Calculations on interstitial Li in ScAl3N4 (space group Cm) with r²SCAN yield an Eb of one added Li atom of -2.63 eV, an insertion voltage for a single Li atom of -2.63 V and a net spin moment change of the simulation cell after inserting one lithium atom of 0.00 μ_B. With r²SCAN+rVV10, we obtain for a Li_i center in orthorhombic MgHg2Se2S (space group Cmc21) (remark: may include the filling of a band) an Eb of one added Li atom of 0.81 eV and an insertion voltage for a single Li atom of 0.81 V. Calculations on a Li_i center in orthorhombic Nb3AlC (space group Cmcm) with r²SCAN yield an Eb of one added Li atom of -3.24 eV, an insertion voltage for a single Li atom of -3.24 V, an effective volume of one added lithium atom of 11.8 Å^3 and a net spin moment change of the simulation cell after inserting one lithium atom of 0.00 μ_B. With r²SCAN, we obtain for interstitial Li in Ni2GeSi (space group P21/m) an Eb of one added Li atom of -1.11 eV, an insertion voltage for a single Li atom of -1.11 V, an effective volume of one added lithium atom of 10.3 Å^3 and a net spin moment change of the simulation cell after inserting one lithium atom of 0.00 μ_B. With SCAN, we obtain for a Li_i center in Ruddlesden–Popper Ba3Zr2O7 (remark: may include the filling of a band) an Eb of one added Li atom of -1.57 eV and an insertion voltage for a single Li atom of -1.57 V. With r²SCAN, we obtain for interstitial Li in Ba4Ta2O9 (space group P63/m) an Eb of one added Li atom of -1.15 eV and an insertion voltage for a single Li atom of -1.15 V. Calculations on interstitial Li in WC-type VN (space group P-6m2) with r²SCAN yield an Eb of one added Li atom of -3.31 eV, an insertion voltage for a single Li atom of -3.31 V, an effective volume of one added lithium atom of 6.7 Å^3 and a net spin moment change of the simulation cell after inserting one lithium atom of 0.00 μ_B. Calculations on a Li_i center in tetragonal V3B2 (space group P4/mbm) with r²SCAN yield an Eb of one added Li atom of -5.95 eV, an insertion voltage for a single Li atom of -5.95 V, an effective volume of one added lithium atom of 10.1 Å^3 and a net spin moment change of the simulation cell after inserting one lithium atom of 0.00 μ_B. Calculations on a Li_i center in trigonal Sc2Zr3N4 (space group P-3m1) with r²SCAN yield an Eb of one added Li atom of -2.72 eV, an insertion voltage for a single Li atom of -2.72 V, an effective volume of one added lithium atom of 10.8 Å^3 and a net spin moment change of the simulation cell after inserting one lithium atom of -3.7 μ_B. With r²SCAN, we obtain for a Li_i center in monoclinic V5C2 (space group C2/c) an Eb of one added Li atom of -3.50 eV, an insertion voltage for a single Li atom of -3.50 V, an effective volume of one added lithium atom of 8.4 Å^3 and a net spin moment change of the simulation cell after inserting one lithium atom of 0.00 μ_B. Calculations on a Li_i center in monoclinic Ba5Co4MnO14 (space group P21) with r²SCAN+U yield an Eb of one added Li atom of 2.10 eV, an insertion voltage for a single Li atom of 2.10 V, an effective volume of one added lithium atom of 7.4 Å^3 and a net spin moment change of the simulation cell after inserting one lithium atom of -1 μ_B. Calculations on a Li_i center in tetragonal Sr2Pt4Si2As (space group I-4m2) with r²SCAN yield an Eb of one added Li atom of 1.09 eV, an insertion voltage for a single Li atom of 1.09 V, an effective volume of one added lithium atom of 17.2 Å^3 and a net spin moment change of the simulation cell after inserting one lithium atom of 0.00 μ_B.